Calculated properties

formula; symmetry; method; remark; lowest optical phonon at the zone centre (negative if imaginary) [cm⁻¹]
CoTeS; P3m1; rVV10; -; 136.4
MgLaPt; P4/nmm; DFT (PBEsol); -; 60.31
Co₂ZrMg; Fm3̄m; PET-OMat-S (machine-learned potential); -; 184.2
AlZn₂Au₄Mg; R3̄m; DFT (PBEsol); -; 40.76
ScAg2Zn; Cmcm; PET-OMat-S (machine-learned potential); -; 27.90
GaCa₅; P4/mmm; MACE-MPA-0 (machine-learned potential); -; 56.08
Al5As3Sb2; Cm; DFT (PBEsol); -; 57.15
InAgKCl₆; C2; PET-OMAD-S (machine-learned potential); -; 40.76
Pd₃Ir₂; R3̄m; SevenNet-l3i5 (machine-learned potential); -; 49.01
La2Pt2SbP; P3m1; DFT (PBEsol); -; 59.43
VPbAsO₆; P312; SevenNet-0 (machine-learned potential); -; 53.53
Cu₆Ag; Immm; PET-OMat-S (machine-learned potential); -; 65.87
La2GaTe; Cmcm; SevenNet-l3i5 (machine-learned potential); -; 26.66
SrS₂O₆; R3; SevenNet-0+D3(BJ) (machine-learned potential); -; 80.00
Sc2PdZn6; C2/m; SevenNet-0 (machine-learned potential); doubtful: it relaxed to a cell whose proportions differ from the given one's by over 8%; 55.09
FeNbS₅; P2₁/m; r2SCAN+rVV10; doubtful; -545.9
Bi₂YLa; R3̄m; DFT (PBEsol); -; 84.68
HgZn4SeTe4; R3m; DFT (PBEsol); -; 19.90
ZrTi3C2S2; P3m1; r2SCAN meta-GGA; -; 130.9
Ag₂RaSiSe₄; I222; DFT (PBEsol); -; 26.85
Ga₂Au₈Mg; C2/m; DFT (PBEsol); -; 32.20
Ga₂In₂La₃; C2/m; DFT (PBEsol); -; 56.90
PbLaO₂Cl; P2₁/m; DFT (PBEsol); -; 60.29
ScCaSe₂; P4/nmm; DFT (PBEsol); -; 59.38